Computed values

Formula; System; Method; Remark; Result
amorphous InGaZnO4; "O atom (bonded to 1 In, 1 Ga and 1 Zn; 2.44 Å from the defect) at an O vacancy (charge 0; the missing O was bonded to 2 Ga and 1 Zn; nearest metals Ga at 1.4 Å, Ga at 1.5 Å, Zn at 2.8 Å, In at 2.9 Å and In at 3.4 Å)"; HSE06 on r2SCAN geometries; "such values missed their lab check; a learned potential made the glass; includes a lasting rearrangement of the glass"; ¹⁷O C_Q 5.98 MHz
amorphous indium gallium zinc oxide with an atomic ratio of In:Ga:Zn = 4:1:1; "O atom (bonded to 3 In and 1 Ga; to 2 In, 1 Ga and 1 Zn without the defect; 3.82 Å from the defect) at an O vacancy (charge 0; the missing O was bonded to 2 In and 1 Ga; nearest metals In at 1.6 Å, In at 1.8 Å, Ga at 2.8 Å, In at 3.2 Å and In at 3.9 Å)"; r2SCAN; "such values missed their lab check; a learned potential made the glass; includes a lasting rearrangement of the glass"; "¹⁷O C_Q 2.52 MHz; EFG tensor asymmetry 0.27"
amorphous indium gallium zinc oxide with an atomic ratio of In:Ga:Zn = 4:2:3; O atom (bonded to 1 In, 1 Ga and 2 Zn at 1.84 to 2.41 Å), defect-free, quenched sample 1; HSE06 on r2SCAN geometries; "such values missed their lab check; a learned potential made the glass; the sign means little, as η is near 1"; ¹⁷O C_Q -3.11 MHz
amorphous indium gallium zinc oxide with an atomic ratio of In:Ga:Zn = 2:1:2; O atom (bonded to 2 In and 2 Zn at 1.95 to 2.51 Å), defect-free, quenched sample 3; LAK on r2SCAN geometries; "such values missed their lab check; a learned potential made the glass"; ¹⁷O C_Q -3.68 MHz
amorphous indium gallium zinc oxide with an atomic ratio of In:Ga:Zn = 1:2:1; "O atom (bonded to 2 Ga and 1 Zn; 2.93 Å from the defect) at interstitial H (charge -1; as H on metal; nearest metals Ga at 1.5 Å, Ga at 2.7 Å, In at 2.8 Å, Ga at 3.0 Å and Ga at 3.0 Å)"; HSE06 on r2SCAN geometries; "such values missed their lab check; a learned potential made the glass; usually not the lowest form at this charge; includes a lasting rearrangement of the glass"; ¹⁷O C_Q 5.43 MHz
amorphous indium gallium zinc oxide with an atomic ratio of In:Ga:Zn = 1:4:1; O atom (bonded to 3 Ga at 1.88 to 1.99 Å), defect-free, quenched sample 1; HSE06 on r2SCAN geometries; "such values missed their lab check; a learned potential made the glass"; ¹⁷O C_Q 4.30 MHz
amorphous indium gallium zinc oxide with an atomic ratio of In:Ga:Zn = 1:1:2; "O atom (neighbours Zn at 1.93 Å (which has 4 O), In at 2.08 Å (5 O), In at 2.17 Å (6 O); 3.85 Å from the defect) at an O vacancy holding two H (charge 0; as two H on metals; the missing O was bonded to 3 In and 1 Zn; nearest metals In at 2.1 Å, Zn at 2.3 Å, In at 2.5 Å, In at 2.6 Å and Zn at 3.4 Å)"; r2SCAN; "such values missed their lab check; a learned potential made the glass; includes a lasting rearrangement of the glass"; "¹⁷O C_Q 4.29 MHz; EFG tensor asymmetry 0.49"
amorphous oxide of In and Ga in the atomic ratio 1:5; O atom (bonded to 3 Ga at 1.83 to 2.06 Å), defect-free, quenched sample 2; r2SCAN; "such values missed their lab check; a learned potential made the glass"; "¹⁷O C_Q 5.65 MHz; EFG tensor asymmetry 0.38"
amorphous indium gallium zinc oxide with an atomic ratio of In:Ga:Zn = 2:3:1; "O atom (bonded to 2 Ga and 1 Zn; 2.45 Å from the defect) at an O vacancy holding two H (charge +2; as one H on metal and a hydroxyl; the missing O was bonded to 1 In and 2 Ga; nearest metals Ga at 2.0 Å, In at 2.0 Å, Ga at 2.5 Å, Zn at 3.5 Å and Ga at 3.5 Å)"; LAK on r2SCAN geometries; "such values missed their lab check; a learned potential made the glass"; ¹⁷O C_Q 4.84 MHz
amorphous indium gallium zinc oxide with an atomic ratio of In:Ga:Zn = 10:1:1; O atom (bonded to 2 In and 2 Zn at 1.92 to 2.43 Å), defect-free, quenched sample 2; r2SCAN with semicore states; "such values missed their lab check; a learned potential made the glass"; ¹⁷O C_Q 2.99 MHz
Ga2O3 with an amorphous structure; "O atom (bonded to 3 Ga; 2.40 Å from the defect) at an O vacancy holding one H (charge -1; as H on metal; the missing O was bonded to 3 Ga; nearest metals Ga at 1.6 Å, Ga at 1.6 Å, Ga at 2.1 Å, Ga at 3.3 Å and Ga at 3.4 Å)"; LAK on r2SCAN geometries; "such values missed their lab check; a learned potential made the glass; metals trap two of the electrons, and in HSE06 such forms are almost never as stable as charge +1"; ¹⁷O C_Q 5.53 MHz
amorphous oxide of In and Ga in the atomic ratio 3:1; "O atom (bonded to 4 In; 2.92 Å from the defect) (the higher in coupling of 2 such) at an O vacancy holding two H (charge +2; as one H on metal and a hydroxyl; the missing O was bonded to 3 In; nearest metals In at 1.8 Å, In at 2.2 Å, In at 2.3 Å, In at 3.7 Å and In at 3.7 Å)"; r2SCAN; "such values missed their lab check; a learned potential made the glass"; "¹⁷O C_Q 3.50 MHz; EFG tensor asymmetry 0.25"
amorphous oxide of Ga and Zn in the atomic ratio 2:1; O atom (bonded to 1 Ga and 2 Zn at 1.80 to 1.98 Å), defect-free, quenched sample 1; LAK on r2SCAN geometries; "such values missed their lab check; a learned potential made the glass"; ¹⁷O C_Q 4.52 MHz
amorphous indium gallium zinc oxide with an atomic ratio of In:Ga:Zn = 2:2:1; O atom (bonded to 2 In and 2 Ga at 1.89 to 2.36 Å), defect-free, quenched sample 2; r2SCAN; "such values missed their lab check; a learned potential made the glass; the sign means little, as η is near 1"; "¹⁷O C_Q 2.96 MHz; EFG tensor asymmetry 0.91"
amorphous indium gallium zinc oxide with an atomic ratio of In:Ga:Zn = 1:1:4; "O atom (bonded to 1 In and 2 Zn; to 1 In and 3 Zn without the defect; 2.49 Å from the defect) at an O vacancy holding one H (charge +1; as H on metal; the missing O was bonded to 1 Ga and 3 Zn; nearest metals Ga at 1.7 Å, Zn at 1.9 Å, Zn at 2.5 Å, Zn at 2.6 Å and Zn at 3.2 Å)"; LAK on r2SCAN geometries; "such values missed their lab check; a learned potential made the glass; includes a lasting rearrangement of the glass"; ¹⁷O C_Q 4.53 MHz
amorphous oxide of In and Ga in the atomic ratio 2:1; "O atom (bonded to 2 In and 1 Ga; 2.77 Å from the defect) at an O vacancy holding one H (charge +1; as H on metal; the missing O was bonded to 2 In and 1 Ga; nearest metals Ga at 1.9 Å, In at 2.0 Å, In at 2.1 Å, Ga at 3.4 Å and In at 3.6 Å)"; HSE06 on r2SCAN geometries; "such values missed their lab check; a learned potential made the glass"; ¹⁷O C_Q 5.73 MHz